1. Pd2Si (palladium silicide) in P-62m, hexagonal, Fe2P structure, sheared on the (0001) plane in the [-12-10] direction, all other stresses zero: r2SCAN meta-GGA shear stress (true) at 15.4% applied shear strain 10.0 GPa, shear stress (true) at 17.5% applied shear strain 9.74 GPa, shear stress (true) at 21% applied shear strain 8.85 GPa
2. RuSi (ruthenium monosilicide) in Pm-3m, cubic, (110)[001] shear loading, all other σ_ij = 0: DFT (PBEsol) (remark: past the first instability in r2SCAN) shear stress (true) at 14% applied shear strain 12.7 GPa, shear stress (true) at 17.5% applied shear strain 14.9 GPa, shear stress (true) at 21% applied shear strain 16.3 GPa, shear stress (true) at 24.5% applied shear strain 17.0 GPa, shear stress (true) at 28% applied shear strain 17.2 GPa, shear stress (true) at 31.5% applied shear strain 17.1 GPa
3. CoFe (equiatomic iron-cobalt) in Pm-3m, cubic, (110)[1-11] shear loading, all other σ_ij = 0: r2SCAN meta-GGA shear stress (true) at 1.4% applied shear strain 1.44 GPa, shear stress (true) at 3.5% applied shear strain 3.44 GPa, shear stress (true) at 7% applied shear strain 6.54 GPa, shear stress (true) at 10.5% applied shear strain 9.51 GPa, shear stress (true) at 14% applied shear strain 11.8 GPa, shear stress (true) at 17.5% applied shear strain 13.0 GPa
4. InAs in F-43m, in shear on (110) along [1-10], other stresses relaxed: RPBE shear stress (true) at 1.4% applied shear strain 0.23 GPa, shear stress (true) at 3.5% applied shear strain 0.58 GPa, shear stress (true) at 7% applied shear strain 1.14 GPa, shear stress (true) at 10.5% applied shear strain 1.67 GPa, shear stress (true) at 14% applied shear strain 2.15 GPa, shear stress (true) at 17.5% applied shear strain 2.59 GPa
5. SiC (silicon carbide) in P63mc, hexagonal, 6H polytype, pure shear stress on the (10-10) plane in the [-12-10] direction: r2SCAN meta-GGA shear stress (true) at 1.4% applied shear strain 2.90 GPa, shear stress (true) at 3.5% applied shear strain 7.22 GPa, shear stress (true) at 7% applied shear strain 14.2 GPa, shear stress (true) at 10.5% applied shear strain 20.6 GPa, shear stress (true) at 14% applied shear strain 26.2 GPa, shear stress (true) at 17.5% applied shear strain 31.0 GPa
6. BaF2 (barium fluoride) in Fm-3m, cubic, cubic fluorite, shear plane (111), shear direction [11-2], all other σ_ij = 0: DFT (PBEsol) (remark: past the peak, where the crystal may have given way; past the first instability in r2SCAN) shear stress (true) at 35.9% applied shear strain 7.59 GPa
7. Sn (tin) in I41/amd, tetragonal, tI4 white-tin structure, shear on (010) along [001], others relaxed: DFT (PBEsol) (remark: so low a stress is rough, and there may be a later peak) shear stress (true) at 1.4% applied shear strain 0.34 GPa, shear stress (true) at 3.5% applied shear strain 0.81 GPa, shear stress (true) at 5.2% applied shear strain 1.15 GPa, shear stress (true) at 6.1% applied shear strain 1.29 GPa, shear stress (true) at 7% applied shear strain 1.37 GPa, shear stress (true) at 7.4% applied shear strain 1.41 GPa
8. Co in P63/mmc, in shear on (10-10) along [0001], other stresses relaxed: r2SCAN meta-GGA shear stress (true) at 8.8% applied shear strain 3.96 GPa, shear stress (true) at 9.2% applied shear strain 3.94 GPa, shear stress (true) at 9.6% applied shear strain 3.78 GPa
9. Ag (silver) in Fm-3m, cubic, (111)[-1-12] shear loading, all other σ_ij = 0: r2SCAN meta-GGA (remark: past the first instability in r2SCAN) shear stress (true) at 14% applied shear strain 3.51 GPa, shear stress (true) at 17.5% applied shear strain 4.11 GPa, shear stress (true) at 21% applied shear strain 4.51 GPa, shear stress (true) at 24.5% applied shear strain 4.59 GPa, shear stress (true) at 28% applied shear strain 4.49 GPa, shear stress (true) at 31.5% applied shear strain 4.22 GPa
10. TiAl (titanium aluminide) in P4/mmm, tetragonal, L1₀ structure, shear on the (111) plane in the [11-2] direction, all other stress components relaxed: RPBE (remark: past the first instability in r2SCAN) shear stress (true) at 14% applied shear strain 4.55 GPa, shear stress (true) at 17.5% applied shear strain 5.11 GPa, shear stress (true) at 21% applied shear strain 5.35 GPa, shear stress (true) at 22.8% applied shear strain 5.29 GPa, shear stress (true) at 24.5% applied shear strain 5.11 GPa